CsLiHg₂Br₆ in P1, element: Li, temperature: 400, vacancies: 2 by PET-MAD, by classical dynamics (remark: an upper limit) → log₁₀ D*(Li) (value or upper bound, 400 K, 2% Li vacancies, uMLIP MD) -7.65 cm²/s, log₁₀ Li-ion conductivity (or upper bound) at 400 K with 2% Li vacancies from MD with a universal interatomic potential -3.55 S/cm